{"compound": "MnS6F2", "space_group": "C2/m", "system": "alternating spin-up and spin-down (110) planes", "method": "PBEsol+U+SOC", "remark": "doubtful: it includes the strain energy of another functional's geometry", "energy relative to the ferromagnetic start [meV per Mn atom]": -4.52}
{"compound": "MnPdPtO6", "space_group": "P-31c", "system": "non-spin-polarized", "method": "PBEsol", "remark": "doubtful: it includes the strain energy of another functional's geometry", "energy relative to the ferromagnetic start [meV per Mn atom]": 1433}
{"compound": "CaMn2P2", "space_group": "I4/mmm", "system": "spins alternating (100) planes", "method": "r2SCAN", "remark": "doubtful: it includes the strain energy of another functional's geometry", "energy relative to the ferromagnetic start [meV per Mn atom]": -85.78}
{"compound": "LaMnAl6", "space_group": "P4/mmm", "system": "alternating spin-up and spin-down (100) planes", "method": "HSE06", "remark": "doubtful: it includes the strain energy of another functional's geometry", "energy relative to the ferromagnetic start [meV per Mn atom]": 108.2}
{"compound": "Ca2MnSe3", "space_group": "Cmcm", "system": "no spin", "method": "BLYP", "remark": "doubtful: it includes the strain energy of another functional's geometry", "energy relative to the ferromagnetic start [meV per Mn atom]": 2002}
{"compound": "HgMn3Se3Te", "space_group": "P3m1", "system": "non-spin-polarized", "method": "PBEsol+U", "remark": "doubtful: it includes the strain energy of another functional's geometry", "energy relative to the ferromagnetic start [meV per Mn atom]": 4190}
{"compound": "Ba2MnB2O6", "space_group": "C2/m", "system": "alternating spin-up and spin-down (001) planes", "method": "LDA+U", "remark": "doubtful: it includes the strain energy of another functional's geometry", "energy relative to the ferromagnetic start [meV per Mn atom]": -1.62}
{"compound": "MnGeTe3", "space_group": "R-3", "system": "non-spin-polarized", "method": "LDA", "remark": "doubtful: it includes the strain energy of another functional's geometry", "energy relative to the ferromagnetic start [meV per Mn atom]": 235.9}
{"compound": "MnTcF6", "space_group": "Fm-3m", "system": "alternating spin-up and spin-down (001) planes", "method": "WC", "remark": "doubtful: it includes the strain energy of another functional's geometry", "energy relative to the ferromagnetic start [meV per Mn atom]": 10.75}
{"compound": "Mn2AlSi", "space_group": "I4/mmm", "system": "non-spin-polarized", "method": "LDA", "remark": "doubtful: it includes the strain energy of another functional's geometry", "energy relative to the ferromagnetic start [meV per Mn atom]": -100.7}
{"compound": "La3MnAlS7", "space_group": "P63", "system": "non-spin-polarized", "method": "LDA+U", "remark": "doubtful: it includes the strain energy of another functional's geometry", "energy relative to the ferromagnetic start [meV per Mn atom]": 2398}
{"compound": "MnO4", "space_group": "P2/m", "system": "non-spin-polarized", "method": "LDA", "remark": "doubtful: it includes the strain energy of another functional's geometry", "energy relative to the ferromagnetic start [meV per Mn atom]": -101.0}
{"compound": "Ba3Mn2S6", "space_group": "I4/mmm", "system": "non-spin-polarized", "method": "BEEF-vdW", "remark": "doubtful: it includes the strain energy of another functional's geometry", "energy relative to the ferromagnetic start [meV per Mn atom]": 1504}
{"compound": "Mn5SeTe4", "space_group": "I-4m2", "system": "non-spin-polarized", "method": "LDA", "remark": "doubtful: it includes the strain energy of another functional's geometry", "energy relative to the ferromagnetic start [meV per Mn atom]": 241.8}
{"compound": "Y2MnS4", "space_group": "Cmc21", "system": "spins alternating (001) planes", "method": "r2SCAN", "remark": "doubtful: it includes the strain energy of another functional's geometry", "energy relative to the ferromagnetic start [meV per Mn atom]": 4.08}
{"compound": "hexagonal rubidium hexafluoromanganate(IV)", "system": "non-spin-polarized", "method": "LDA+U", "remark": "doubtful: it includes the strain energy of another functional's geometry", "energy relative to the ferromagnetic start [meV per Mn atom]": 3403}